First-principles data

compound, system, theory, remark, bond distance of the new Ta-O bond in the final state [angstrom]
"amorphous SiO2 with a methylated surface, used as a model of SiOCH, having 2.8 Si-CH3 and 1.4 OH per square nanometer", "reaction O-H* + Ta(NMe2)5 → O-Ta(NMe2)4* + HNMe2 (Ta(NMe2)5 = pentakis(dimethylamido)tantalum), lateral cell area: 1.45 nm²", r²SCAN+rVV10, one patch of a glass that a learned potential made; the slab may have a lower form, 1.97